DFT results

Formula  Space group  Case  Functional  Remark  Top optical phonon [cm⁻¹]
C13H12N2O2  P-1  external pressure of 1 GPa  rVV10  without LO-TO splitting  3139
Pd2Bi  Cmc21  -  PBEsol  without LO-TO splitting  174
BeMgO2  I-42d  -  PBEsol  without LO-TO splitting  712
CsLiHg4Bi2  P3m1  -  MACE-MPA-0 (machine-learned potential)  without LO-TO splitting  266
Li2HgGeTe2S2  C2  -  PET-OMAD-S+D3(BJ) (machine-learned potential)  without LO-TO splitting  464
AmO2  Fm-3m  +2.25% (001) biaxial strain, out-of-plane dimension fixed  r2SCAN  without LO-TO splitting  434
CaAuZn3  I4mm  -  r2SCAN  without LO-TO splitting  195
C7H7ClO4  P-1  -  r2SCAN+D3(BJ)  without LO-TO splitting  3616
C9H5N  P-1  -  r2SCAN+D3(BJ)  without LO-TO splitting  3212
CrRuP  Pnma  -  SevenNet-l3i5 (machine-learned potential)  without LO-TO splitting  410
CuSnSb  P3m1  -  SevenNet-l3i5 (machine-learned potential)  doubtful: it relaxed to a cell whose proportions differ from the given one's by over 8%; without LO-TO splitting  153
C9H6FeO8  P-1  external pressure of 1.5 GPa  r2SCAN+D3(BJ)  without LO-TO splitting  3211
KBaP  F-43m  -  PBEsol  without LO-TO splitting  177
MnAgGa2  P4/mmm  -  MACE-MPA-0 (machine-learned potential)  without LO-TO splitting  194
Ga4AlAs5  I-4  -  LDA  without LO-TO splitting  353
AgZn5  P-62m  -  HSE06  without LO-TO splitting  209
C4H10O  P1  external pressure of 3 GPa  rVV10  without LO-TO splitting  3204
C6H11I3N2O  P21/c  external pressure of 2 GPa  r2SCAN  without LO-TO splitting  3640
VGaS2  R-3m  -  PET-OMAD-S (machine-learned potential)  without LO-TO splitting  456
NiCu5Pd3  Imm2  -  EAM (force field)  without LO-TO splitting  223
SrLi2Ag  Cmcm  -  HSE06  without LO-TO splitting  305
CTe2  Cmce  external pressure of 1.5 GPa  HSE06+D3(BJ)  without LO-TO splitting  1077
Hf2MnFeIr2Al2  P-4m2  -  PET-OMat-S (machine-learned potential)  without LO-TO splitting  312
AgBiSiSe4  I-4  -  PBEsol  without LO-TO splitting  392